DFT results

| crystal | system | theory | remark | binding energy Eb of the tellurium 3d5/2 level with respect to the vacuum level of the surface without adsorbates (calibrated to one measured line) [eV] |
|---|---|---|---|---|
| α-cristobalite SiO2(101) with 4.9 single silanols per nm² | Te atom (in C3H9ClSbSiTe; bonded to Si and Sb) of the adsorbed product of the step O-SbCl2* + Te(SiMe3)2 → O-SbCl(Te(SiMe3))* + SiMe3Cl (earlier: SbCl3 binds at O-H and loses Cl as HCl), coverage 0.61 per nm² | HSE06 ΔSCF on r²SCAN+rVV10 geometries | its lab check passed, but had no case like this; its calibration, in a metal, may not carry over; the product may have lower forms; less sure, as electrons probably drifted into a level that the hole pulls down | 578.51 |